Task: estimate the DFT-PBEsol result for RbKZrF6 (#149).
Answer: C33 14.31 GPa, C44 8.16 GPa, Poisson's ratio (Hill) 0.300, longitudinal sound velocity vl (polycrystalline) 3.068 km/s, isotropic aggregate VS 1.639 km/s and Debye temperature (elastic) 197.5 K

Q: What does DFT-PBEsol give for LaScNi2Ga2 (#164)?
A: The C33 is 116.5 GPa, the C44 is 6.29 GPa, the direction-averaged ωp is 3.577 eV, the in-plane Drude plasma frequency is 3.726 eV, the ωp ∥ c is 3.258 eV and the mean ρ0 × λ over crystal directions is 14.88 10⁻¹⁶ Ω m².

Task: estimate the DFT-PBEsol result for MgAgAs (#129).
Answer: C33 119.2 GPa, C44 28.37 GPa, Poisson's ratio (Hill) 0.341, longitudinal sound velocity vl (polycrystalline) 4.294 km/s, isotropic aggregate VS 2.108 km/s and Debye temperature (elastic) 265.9 K

Q: What does DFT (r2SCAN) give for rhombohedral barium titanium oxide?
A: The C33 is 247.9 GPa, the C44 is 43.35 GPa, the Poisson's ratio (Hill) is 0.292, the longitudinal sound velocity vl (polycrystalline) is 5.705 km/s, the isotropic aggregate VS is 3.095 km/s and the Debye temperature (elastic) is 437.3 K.
In the lab, BaTiO3 (P4mm) shows a longitudinal speed of sound of 5.65 km/s (293 K, sample density 5.5 g/cm3) and a transverse speed of sound of 3.16 km/s (ceramic, poled, 90° cut to poling axis). In the lab, BaTiO3 (tetragonal, P4mm) shows a Poisson's ratio of 0.332 (293 K, polycrystal average from single-crystal data).

Task: estimate the DFT-PBEsol result for ordered PbSi0.25Ge0.75 (#156).
Answer: C33 80.42 GPa, C44 15.53 GPa, Poisson's ratio (Hill) 0.306, longitudinal sound velocity vl (polycrystalline) 3.082 km/s, isotropic aggregate VS 1.628 km/s and Debye temperature (elastic) 172.5 K

Task: estimate the DFT-PBEsol result for RhCu5 (#155).
Answer: C33 312.2 GPa, C44 46.83 GPa, direction-averaged ωp 4.716 eV, in-plane Drude plasma frequency 4.883 eV, ωp ∥ c 4.364 eV and mean ρ0 × λ over crystal directions 10.64 10⁻¹⁶ Ω m²

Q: What does HSE12s give for SrAuZnSi2 (#119)?
A: The C33 is 165.7 GPa, the C44 is 65.35 GPa, the Poisson's ratio (Hill) is 0.223, the longitudinal sound velocity vl (polycrystalline) is 4.714 km/s, the isotropic aggregate VS is 2.815 km/s and the Debye temperature (elastic) is 345.0 K.

Task: estimate the DFT (r2SCAN) result for Ba2YSbO6 (#148).
Answer: C33 244.5 GPa, C44 94.12 GPa, Poisson's ratio (Hill) 0.254, longitudinal sound velocity vl (polycrystalline) 6.338 km/s, isotropic aggregate VS 3.642 km/s and Debye temperature (elastic) 488.4 K

Q: What does DFT-PBEsol give for Ca2Pt3Zn (R-3m)?
A: The C33 is 202.2 GPa, the C44 is 38.65 GPa, the direction-averaged ωp is 3.876 eV, the in-plane Drude plasma frequency is 3.447 eV, the ωp ∥ c is 4.616 eV and the mean ρ0 × λ over crystal directions is 20.36 10⁻¹⁶ Ω m².

Task: estimate the DFT-PBEsol result for VB3 (#166).
Answer: C33 262.6 GPa, C44 220.9 GPa, Poisson's ratio (Hill) 0.207, longitudinal sound velocity vl (polycrystalline) 10.79 km/s, isotropic aggregate VS 6.561 km/s and Debye temperature (elastic) 1068 K

Task: estimate the DFT-PBEsol result for VTa4TiC6 (#164).
Answer: C33 556.2 GPa, C44 252.4 GPa, Poisson's ratio (Hill) 0.221, longitudinal sound velocity vl (polycrystalline) 7.211 km/s, isotropic aggregate VS 4.315 km/s and Debye temperature (elastic) 650.5 K

Task: estimate the DFT (r2SCAN) result for ScIn2AlN4 (#82).
Answer: C33 208.0 GPa, C44 91.64 GPa, Poisson's ratio (Hill) 0.322, longitudinal sound velocity vl (polycrystalline) 6.719 km/s, isotropic aggregate VS 3.440 km/s and Debye temperature (elastic) 477.5 K

Task: estimate the DFT-PBEsol result for Pt5Sn (#189).
Answer: C33 332.5 GPa, C44 33.08 GPa, Poisson's ratio (Hill) 0.405, longitudinal sound velocity vl (polycrystalline) 4.025 km/s, isotropic aggregate VS 1.607 km/s and Debye temperature (elastic) 216.2 K

Task: estimate the Hartree-Fock result for MgCd4S2Se3 (#160).
Answer: C33 90.82 GPa, C44 17.11 GPa, Poisson's ratio (Hill) 0.327, longitudinal sound velocity vl (polycrystalline) 4.159 km/s, isotropic aggregate VS 2.110 km/s and Debye temperature (elastic) 229.4 K

Q: What does DFT (LDA) give for CaPS3 (#148)?
A: The C33 is 32.30 GPa, the C44 is 11.07 GPa and the Poisson's ratio (Hill) is 0.272.

Q: What does DFT (LDA) give for CdHfN2 (#166)?
A: The C33 is 315.8 GPa, the C44 is 33.40 GPa and the Poisson's ratio (Hill) is 0.336.

Q: What does DFT-PBEsol give for La2Pt (#140)?
A: The C33 is 59.38 GPa, the C44 is 12.59 GPa, the direction-averaged ωp is 3.383 eV, the in-plane Drude plasma frequency is 3.011 eV, the ωp ∥ c is 4.026 eV and the mean ρ0 × λ over crystal directions is 16.44 10⁻¹⁶ Ω m².

Task: estimate the DFT-PBEsol result for InAl3Sb2As2 (R3m).
Answer: C33 111.7 GPa, C44 26.29 GPa, Poisson's ratio (Hill) 0.278, HV (empirical estimate) 4.526 GPa, longitudinal sound velocity vl (polycrystalline) 4.658 km/s and isotropic aggregate VS 2.585 km/s

Task: estimate the DFT-PBEsol result for K2Ba2AsP (#115).
Answer: C33 47.71 GPa, C44 9.37 GPa, Poisson's ratio (Hill) 0.296, longitudinal sound velocity vl (polycrystalline) 3.454 km/s, isotropic aggregate VS 1.858 km/s and Debye temperature (elastic) 185.5 K

Q: What does DFT-PBEsol give for YIrInGa4 (#123)?
A: The C33 is 171.9 GPa, the C44 is 44.45 GPa, the Poisson's ratio (Hill) is 0.293, the longitudinal sound velocity vl (polycrystalline) is 4.377 km/s, the isotropic aggregate VS is 2.369 km/s and the Debye temperature (elastic) is 296.9 K.

Task: estimate the DFT-PBEsol result for Mo6N (#162).
Answer: C33 447.5 GPa, C44 57.06 GPa, Poisson's ratio (Hill) 0.384, longitudinal sound velocity vl (polycrystalline) 6.136 km/s, isotropic aggregate VS 2.664 km/s and Debye temperature (elastic) 371.4 K

Q: What does DFT-PBEsol give for Ti2Ni2InBi (#122)?
A: The C33 is 216.2 GPa, the C44 is 57.99 GPa, the max. Γ phonon freq. (computed cell) is 252.8 cm^-1, the Poisson's ratio (Hill) is 0.288, the longitudinal sound velocity vl (polycrystalline) is 4.965 km/s and the isotropic aggregate VS is 2.710 km/s.

Task: estimate the DFT-PBEsol result for ScHf3Zr2 (P-62m).
Answer: C33 184.3 GPa, C44 48.46 GPa, direction-averaged ωp 3.220 eV, in-plane Drude plasma frequency 3.395 eV, ωp ∥ c 2.837 eV and mean ρ0 × λ over crystal directions 19.20 10⁻¹⁶ Ω m²

Task: estimate the DFT (r2SCAN) result for WC-type tantalum mononitride.
Answer: C33 860.2 GPa, C44 248.3 GPa, max. Γ phonon freq. (computed cell) 595.3 cm^-1, Poisson's ratio (Hill) 0.213, longitudinal sound velocity vl (polycrystalline) 6.851 km/s and isotropic aggregate VS 4.139 km/s